Simulation summary

Within transition-state theory on rev-vdW-DF2//r²SCAN+rVV10, the reaction SiHCl3(g) → SiHCl2* + Cl* (dissociative adsorption) at two neighbouring top atoms (bare Si and bare Si) on otherwise H-covered Si(111) (1.15 nm² cell) (remark: r2SCAN+rVV10 missed its lab check on barriers) is found to have a log10 k_ads→TS (k in s⁻¹) at 800 °C of 11.6 and a log10 k_ads→TS (k in s⁻¹) at 1000 °C of 11.7.

The reaction O-Mg(C5H5)* + H2O → O-Mg(OH)* + CpH (co-reactant's ligand exchange; following O-H* + MgCp2 → O-Mg(C5H5)* + CpH; the grafted Mg is bonded to one O and one OH of the surface) on SiO2(101) surface (α-cristobalite) bearing 4.9 OH/nm² as single silanols (1.63 nm² slab cell) was studied in transition-state theory on ωB97M-V//r²SCAN+rVV10 (remark: r2SCAN+rVV10 missed its lab check on barriers; the products lie above the transition state), where its log10 k_ads→TS (k in s⁻¹) at 400 °C equals 7.3.